Simulation summary

1. BaNb2O6 [Pbam]: N12 lowest zone-centre optic mode frequency (negative when imaginary) -30.09 cm⁻¹
2. Sc4Ga3N7 (scandium gallium nitride) [R3m]: GW (G₀W₀@r2SCAN) computed band gap 1.5 eV
3. Ca3Ni2O5 [Immm]: rVV10 net magnetic moment μ 0.1 μ_B/atom
4. MoAs2 (molybdenum arsenide) [C2/m], -1.6% biaxial strain in the (001) plane: SCAN+rVV10 DOS within ~0.2 eV of E_F 0.267 states/eV per atom
5. Fr3CsPt2H4 (francium cesium platinum hydride) [Amm2], +3% biaxial strain in the (100) plane: r2SCAN-L energy difference ΔE with respect to the unstrained lattice 3.917 meV atom⁻¹, mean in-plane normal stress in the tension-positive convention 0.844 GPa
6. PdTeO3 [P21/m]: LDA (VWN) hole eff. mass (directional harmonic avg.) 1.512 m_0
7. Mg2Y2HgAu3 [I4mm]: DFT (r2SCAN) enthalpy of formation -0.7 eV atom⁻¹
8. La2ZrScGe2 (lanthanum zirconium scandium germanide) [Immm], at 4 GPa: hybrid DFT (HSE06) lowest zone-centre optic mode frequency (negative when imaginary) 76.59 cm⁻¹